Computed values

| Compound | System | Theory | Remark | Result |
|---|---|---|---|---|
| gaseous Ta(NEtMe)3 | name: tris(ethylmethylamido)tantalum | ωB97X-D3(BJ) | - | energy of zero-point vibrations 9.055 eV |
| gaseous AlMe3(OH2) | name: aquatrimethylaluminium | ωB97X-D3(BJ) | - | energy of zero-point vibrations 3.571 eV |
| gaseous WMe5 | name: pentamethyltungsten | ωB97X-D3(BJ) | - | energy of zero-point vibrations 4.841 eV |
| gaseous GaH3 | name: gallium trihydride | ωB97X-D3(BJ) | - | energy of zero-point vibrations 0.516 eV |
| gaseous Rh(MeCp)(cod)⁺ | doublet, cation of: (1,5-cyclooctadiene)(methylcyclopentadienyl)rhodium | ωB97X-D3(BJ) | - | energy of zero-point vibrations 8.126 eV |
| gaseous ZrCl2(NEt2) | name: dichloro(diethylamido)zirconium | ωB97X-D3(BJ) | - | energy of zero-point vibrations 3.854 eV |
| gaseous Al(nBu)Cl2⁻ | doublet, anion of: butyldichloroaluminium | ωB97X-D3(BJ) | - | energy of zero-point vibrations 3.402 eV |
| gaseous PbCl2⁻ | doublet, anion of: lead dichloride | ωB97X-D3(BJ) | - | energy of zero-point vibrations 0.036 eV |
| gaseous Si(OMe)3(OtBu) | name: (tert-butoxy)trimethoxysilane | ωB97X-D3(BJ) | - | energy of zero-point vibrations 7.004 eV |
| gaseous SnCl(OH)2⁺ | singlet, cation of: chlorodihydroxotin | ωB97X-D3(BJ) | - | energy of zero-point vibrations 0.772 eV; lowest harmonic vibrational wavenumber 119 cm-1; highest harmonic vibrational frequency 3811 cm-1 |
| gaseous SI⁺ | triplet, cation of: sulfur monoiodide | ωB97X-D3(BJ) | - | energy of zero-point vibrations 0.032 eV; harmonic wavenumber (ωe) 517 cm-1 |
| gaseous RuCp(CO)2⁻ | singlet, anion of: dicarbonyl(cyclopentadienyl)ruthenium | ωB97X-D3(BJ) | - | energy of zero-point vibrations 2.736 eV |
| gaseous GaMe2(CF3)⁻ | doublet, anion of: dimethyl(trifluoromethyl)gallium | ωB97X-D3(BJ) | - | energy of zero-point vibrations 2.266 eV |
| gaseous Ni(CO)3(PMe3)⁻ | doublet, anion of: tricarbonyl(trimethylphosphine)nickel | ωB97X-D3(BJ) | the ion is at best metastable | energy of zero-point vibrations 3.720 eV |
| gaseous MoO2Cl(OiPr)⁻ | doublet, anion of: chloro(isopropoxo)dioxomolybdenum | ωB97X-D3(BJ) | - | energy of zero-point vibrations 2.873 eV |
| gaseous BOBr⁻ | doublet, anion of: bromooxoboron | ωB97X-D3(BJ) | - | energy of zero-point vibrations 0.146 eV |